Calculated properties

* Cu2PbTiO4 in I-4m2, at 20 GPa: GGA-PBEsol (remark: doubtful) DOS within ~0.2 eV of EF 0.226 states/eV per atom
* tetragonal EuGaAl3 in I-4m2, no. 119, +2% isotropic strain within the (001) plane: GGA-PBEsol (remark: doubtful) DOS within ~0.2 eV of EF 0.391 states/eV per atom, spin polarization ratio near the Fermi energy 37.44 %
* rock-salt SiC in Fm-3m, +3% biaxial strain in the (001) plane: GGA-PBEsol DOS within ~0.2 eV of EF 0.152 states/eV per atom, average vF 5.364 10⁵ m/s, elastic strain energy 18.70 meV/atom, direction-averaged in-plane stress σip (positive for tension) 11.08 GPa
* cubic FeIr3 in Pm-3m, no. 221: GGA-PBEsol DOS within ~0.2 eV of EF 1.137 states/eV per atom, spin polarization ratio near the Fermi energy 2.27 %, Hill shear modulus 241.9 GPa, polycrystalline Young's modulus (Hill) 593.7 GPa, elastic constant C11 614.4 GPa, elastic constant C12 236.3 GPa
* cubic ErAuSn in F-43m, no. 216: GGA-PBE DOS within ~0.2 eV of EF 1.920 states/eV per atom, average vF 1.070 10⁵ m/s, spin polarization ratio near the Fermi energy -81.40 %, maximum local spin moment 2.566 Bohr magnetons
* monoclinic ordered W0.25Mo0.75 in P2/m, no. 10: GGA-PBEsol DOS within ~0.2 eV of EF 0.578 states/eV per atom, Hill shear modulus 134.1 GPa, polycrystalline Young's modulus (Hill) 348.8 GPa
* ErAgSn in F-43m: GGA-PBEsol DOS within ~0.2 eV of EF 2.807 states/eV per atom, average vF 0.748 10⁵ m/s, spin polarization ratio near the Fermi energy -89.84 %, maximum local spin moment 2.531 Bohr magnetons
* hexagonal close-packed Pt: TPSS DOS within ~0.2 eV of EF 1.749 states/eV per atom, average vF 3.996 10⁵ m/s
* SrLuAl4Ge4 in P2/m, +2.4% biaxial strain in the (001) plane, other dimensions held: GGA-PBE DOS within ~0.2 eV of EF 0.242 states/eV per atom, direction-averaged in-plane stress σip (positive for tension) 3.162 GPa
* TiN, keeping the HfN lattice: AM05 DOS within ~0.2 eV of EF 0.524 states/eV per atom, average vF 5.988 10⁵ m/s
* trigonal NbSiC2 in P3m1, no. 156: r²SCAN DOS within ~0.2 eV of EF 0.322 states/eV per atom
* cubic Ti3Nb in Pm-3m, no. 221: GGA-PBE DOS within ~0.2 eV of EF 1.600 states/eV per atom, average vF 3.361 10⁵ m/s